Computed values

When La5Ge3S in P6_3/mcm is calculated with DFT (r2SCAN), the theoretical density is 6.12 g/cc.
When Mo2VTe4Se2 in P3m1 is calculated with r2SCAN+rVV10, the theoretical density is 6.81 g/cc.
When La2ZrCo9 in R-3m is calculated with DFT (r2SCAN), the theoretical density is 8.38 g/cc.
When hübnerite (manganese tungstate) is calculated with r2SCAN+U, the theoretical density is 7.23 g/cc. In experiments on it, the density is 7.228 g/cm³ (huebnerite (wolframite type), 298 K, X-ray density, X-ray diffraction).
When β-Cu7PSe6 is calculated with DFT (r2SCAN), the theoretical density is 6.18 g/cc.
When Pt5IrMg6 in P2/m is calculated with DFT (r2SCAN), the theoretical density is 11.9 g/cc.
When Al4Ag4Sr3 in I-43m is calculated with DFT (r2SCAN) (remark: elastically unstable), the theoretical density is 4.99 g/cc.
When Ba4Nd2Cu2O9 in P-4n2 is calculated with DFT (r2SCAN), the theoretical density is 6.63 g/cc.
When Mn3LiBr8 in R-3m is calculated with r2SCAN+U+rVV10 (remark: elastically unstable), the theoretical density is 4.35 g/cc.
When alpha-terbium metaborate is calculated with DFT (r2SCAN), the theoretical density is 4.97 g/cc.
We ran r2SCAN+rVV10 on Y2AgAuS4 in P-6m2 and found that its theoretical density is 4.81 g/cc.
We ran DFT (r2SCAN) on NbTiMnSe4 in P1 and found that its theoretical density is 5.89 g/cc.